We ran rev-vdW-DF2 on the saddle-point configuration for an inward P hop at the Ir(111) surface (1.7 P atoms/nm², between its most stable site on the surface and that 2.15 to 4.3 Å deep) (remark: the saddle leads to a state with a displaced host atom) and found that its maximum host-atom displacement is 4.64 angstrom and its lattice distortion energy of the host is 6.96 eV.
We ran rev-vdW-DF2 on an adsorbed H atom on the Rh(111) surface (1.8 H/nm², most stable site) and found that its maximum host-atom displacement is 0.04 angstrom and its lattice distortion energy of the host is 0.02 eV.